Simulation summary

Task: estimate the scalar-relativistic ωB97M-V result for an isolated neutral Cd–Cd atom pair (lowest electronic state found, relative to the separated-atom limit) (remark: not checked against measurements).
Answer: two-body interaction energy at 1.4 Å separation 51.01 eV, two-body interaction energy at 1.5 Å separation 33.93 eV, two-body interaction energy at 1.6 Å separation 22.61 eV, two-body interaction energy at 1.8 Å separation 10.24 eV, two-body interaction energy at 2 Å separation 4.761 eV and two-body interaction energy at 2.2 Å separation 2.256 eV

Q: What does scalar-relativistic MP2 give for a free pair of neutral helium and hafnium atoms (lowest electronic state found, relative to the separated-atom limit) (remark: not checked against measurements)?
A: The two-body interaction energy at 0.1 Å separation is 8956.8 eV, the two-body interaction energy at 0.125 Å separation is 6135.0 eV, the two-body interaction energy at 0.15 Å separation is 4399.5 eV, the two-body interaction energy at 0.2 Å separation is 2446.1 eV, the two-body interaction energy at 0.25 Å separation is 1477.3 eV and the two-body interaction energy at 0.3 Å separation is 958.0 eV.

Task: estimate the scalar-relativistic CCSD(T) result for an isolated pair of neutral Cr and Ir atoms (lowest electronic state found, relative to the separate atoms) (remark: not checked against measurements).
Answer: two-body interaction energy at 0.9 Å separation 228.8 eV

Q: What does scalar-relativistic CCSD(T) give for a free pair of neutral niobium and iridium atoms (lowest electronic state found, relative to the separated-atom limit) (remark: not checked against measurements; lacks spin-orbit coupling, which matters here)?
A: The two-body interaction energy at 1.1 Å separation is 137.5 eV, the two-body interaction energy at 1.2 Å separation is 81.90 eV, the two-body interaction energy at 1.3 Å separation is 47.53 eV, the two-body interaction energy at 1.4 Å separation is 25.87 eV, the two-body interaction energy at 1.5 Å separation is 12.49 eV and the two-body interaction energy at 1.6 Å separation is 4.312 eV.